DFT results

## F/Cu(100) with 15.8 F atoms nm⁻² adsorbed on the originally clean surface, reaction 1/2 F2(g) → F(surface), cell area 1.01 nm²
RPBE//r2SCAN+rVV10 results
remark: r2SCAN+rVV10 missed its lab check; a rebuilt layer, which a real surface needn't reach
coverage-averaged reaction energy, 0 → this coverage: -2.31 eV
average reaction energy from 11.8 per nm² to this coverage: -2.06 eV

## initially bare 4H-SiC(11-20), after adsorbing 7.5 I per nm², reaction HI(g) → I(surface) + 1/2 H2(g), 1.07 nm² cell
HSE06//r2SCAN+rVV10 results
remark: r2SCAN+rVV10 missed its lab check on metals
coverage-averaged reaction energy, 0 → this coverage: -0.77 eV

## GaN(10-10) with NH<sub>2</sub> singly capping each uppermost Ga and H singly capping each uppermost N, 6.1 NH<sub>2</sub> per nm² of which are substituted by F, reaction NH2(surface) + HF(g) → F(surface) + NH3(g), cell area 0.99 nm²
HSE06//r2SCAN+rVV10 results
remark: not checked against measurements
coverage-averaged reaction energy, 0 → this coverage: -0.75 eV
average reaction energy from 4.1 per nm² to this coverage: -0.46 eV

## initially bare Pd(111), after adsorbing 22.9 F per nm², reaction F(g) → F(surface), 0.79 nm² cell
r2SCAN+rVV10 results
remark: this method missed its lab check; a rebuilt layer, which a real surface needn't reach; r2SCAN+rVV10's magnetism here may be an artefact
coverage-averaged reaction energy, 0 → this coverage: -3.01 eV